gas-phase reaction [Ga(OEt)3]2 → 2 Ga(OEt)3 by ωB97M-V//PBE0-D3(BJ) (remark: not checked against measurements) → ΔH<sub>diss</sub> at 298 K 212.3 kJ mol⁻¹, Δ<sub>r</sub>G (298 K, 1 bar) 153 kJ mol⁻¹, Δ<sub>r</sub>G (500 K, 1 bar) 111 kJ mol⁻¹, Δ<sub>r</sub>G (700 K, 1 bar) 70 kJ mol⁻¹
two-H O-vacancy complex in a-InGaZnO<sub>4</sub> cooled at 270×10¹² K s⁻¹ by HISS (remark: a learned potential made the glass; not checked against measurements) → std. dev. of the lowest single-hop energy barrier over sites, H migration among metal sites, charge state 0 0.66 eV, standard deviation σ among sites of the smallest one-hop energy barrier for converting two metal-bonded hydrogen atoms into one metal-bonded hydrogen atom and a hydroxyl at charge 0 0.51 eV
Mg-doped Al<sub>0.67</sub>Sc<sub>0.33</sub>N in the planar-constrained layered hexagonal phase (12.5% cation substitution, compensating vacancies at 4.17% of N sites), stress-free, one quasi-random Al26Sc16Mg6N46 cell by HSE06 on r2SCAN+rVV10 geometries (remark: not checked against measurements) → energy referenced to the wurtzite polymorph 13.1 meV per formula unit
bulk Ga2O3 in C2/m, etch reaction 1/2 Ga2O3(s) + 3 HCl(g) + 2 NH3(g) → GaCl3(NH3)2(g) + 1.5 H2O(g) by ωB97M-V//r2SCAN+rVV10 (remark: only r2SCAN+rVV10 has a lab check's verdict) → energy change of the overall reaction per etched atom -2.06 eV
cleavage of the Rh(CO)<sub>2</sub>–Cl bond in gas-phase RhCl(CO)<sub>2</sub> by CCSD(T)//ωB97X-D3(BJ) (remark: not checked against measurements) → dissociation energy at 0 K 3.74 eV
diamond cubic silicon in Fd-3m, no. 227, germanium–lithium complex (Ge<sub>Si</sub>–Li<sub>i</sub>), charge +1, atom: Ge with 4 Si at 2.38 to 2.44 Å and 1 Li at 2.44 Å, part of the defect by PBEsol ΔSCF on r2SCAN geometries (remark: such values missed their lab check; one k-point can split like atoms by about 0.3 eV) → Ge 2p core-level binding energy shift relative to substitutional Ge on the Si site in charge state 0 0.47 eV
H<sub>2</sub>S(ads) on bare monoclinic-phase ZrO<sub>2</sub>(001), coverage 0.93 per nm², reacted: split into SH (on Zr) and H (on O), 1 S-H bond opened by r2SCAN+rVV10 (remark: not checked against measurements; the surface is metastable, as it has a lower form; other products may be lower) → reactive adsorption energy relative to the gas-phase molecule (negative = exothermic) -2.45 eV
amorphous SiO<sub>2</sub> surface with an OH density of 4.1 nm⁻², reaction O-H* + MoCl5 → O-MoCl4* + HCl at a full inhibitor layer of 2,2,6,6-tetramethyl-3,5-heptanedione (enol) (bound by Hthd + OH* → C11H19O2* + H2O; 1.4 per nm²), less one molecule per cell,, 1.45 nm² cell by rev-vdW-DF2//r2SCAN+rVV10 (remark: not checked against measurements; from a constrained structure, not a true saddle; one patch of a glass that a learned potential made; the products lie above the transition state; the slab has a lower form) → apparent activation energy relative to the separated reactants -0.63 eV, E<sub>TS</sub>(inhibited) − E<sub>TS</sub>(uninhibited), each at its best site -0.32 eV
(Ca, Hf) co-doped layered hexagonal AlN with 16.7% Ca and 16.7% Hf on the cation sites, layers held flat, stress-free, one quasi-random Al32Ca8Hf8N48 cell by r2SCAN meta-GGA (remark: not checked against measurements) → lattice parameter a 3.482 angstrom, lattice constant c 4.402 angstrom
La-doped wurtzite AlN with La on 25% of cation sites, stress-free, one quasi-random Al36La12N48 cell by DFT-LDA → piezoelectrically stiffened longitudinal sound velocity along the c axis 7.76 km/s
an O vacancy near the interface of amorphous Al2O3 on amorphous InGaZn4O7, 2.1 Å into the amorphous Al2O3 from interface 2, at a site bonded to 3 Al by TASK (remark: one site in one model; a metastable level in HSE06; not converged with the cell's size; the same calculation in HSE06 missed its lab check) → +1/0 CTL referenced to the VBM of amorphous InGaZn<sub>4</sub>O<sub>7</sub> 1.57 eV
La1 Pd1 Sb2 in P4/nmm, no. 129, r2SCAN structure by r2SCAN with spin–orbit coupling + Boltzmann transport with a constant mean free path (remark: not checked against measurements; without dispersion, so weakly bound layers or chains may lie too far apart) → transverse orbital magnetoresistance Δρ/ρ at Bλ = 100 T nm (averaged over three axes) 3.1 %, transverse orbital magnetoresistance Δρ/ρ at Bλ = 1000 T nm (averaged over three axes) 73 %, orbital LMR at B × MFP = 100 T nm (mean of three axes) 1.2 %, orbital LMR at B × MFP = 1000 T nm (mean of three axes) 17 %